* Sr2SeBr2 in R-3m: rVV10 calculated band gap 3.26 eV
* Si6CGe5 in Pm, Sn substituting for Ge (site 2 of 5), 1 in 20: r²SCAN lattice constant a 6.583 Å, unit cell dimension b 3.807 Å, length of lattice vector c 9.298 Å, ⟨d⟩ from the doped site to its 4 NNs 2.521 Å, ΔV/V (per-atom volumes) 1.143 %
* Co2ZnZr3 in P4/mmm, neutral cobalt-on-zirconium antisite defect (next to 8 Co and 6 Zr), 24-site supercell, all Δμ = 0 relative to the elemental phases: HSE06 (remark: doubtful: it includes the strain energy of another functional's geometry) formation enthalpy -8.06 eV
* ordered HfSe1.5Te0.5 in Cm, neutral interstitial copper, 36 atoms/cell: r²SCAN+D3(BJ) largest displacement magnitude among host-lattice atoms 0.158 Å
* (0 1 0) MgSnSr surface in Pnma, film thickness 4.9 Å: r²SCAN+rVV10 (remark: doubtful: it includes the strain energy of another functional's geometry) E_surf 0.87 J m-2
* ordered ZrTe0.25Se0.75 in Pmm2: r²SCAN cell volume per atom 21.1 A^3/atom
* B4MoV2 in Immm: r²SCAN density of states N(E) averaged over approximately EF ± 0.4 eV 0.388 states/eV per atom
* AuCoO2 in P6_3/mmc, substitutional lead on the cobalt site, 25% Pb substitution: HSE06 calculated energy gap between occupied and unoccupied states 0.000 eV
* Ag2Al7La3 in R-3m, neutral aluminum monovacancy (6-fold site), 48-site supercell, all Δμ = 0 relative to the elemental phases: r²SCAN formation enthalpy 2.12 eV
* tin ditelluride (SnTe2) in R-3m: rev-vdW-DF2 cell volume per atom 31.6 A^3/atom
* alpha-GeO8P2Sr, neutral phosphorus self-interstitial, 48 atoms/cell: r²SCAN calculated energy gap between occupied and unoccupied states 1.543 eV
* Lu2Cu2Co2As3P in C2: SOGGA (remark: doubtful: it includes the strain energy of another functional's geometry) ΔE_mix vs. I-4m2 LuCuCoP2 and I-4m2 LuCuCoAs2 4.209 meV per atom
* BaGe7P12 in R-3, Sb substituting for Ge (6-fold site), 1 in 14: HSE06 energy of substitution 0.88 eV
* Ti2CoNi2Si4 in P3m1: PBEsol+DMFT calculated band gap 0.00 eV
* AgAuBr6Cs8 in Immm: vdW-DF2 enthalpy of formation -1.82 eV atom⁻¹
* AlIn2Sb3 in Imm2: HSE06 calculated direct band gap 0.885 eV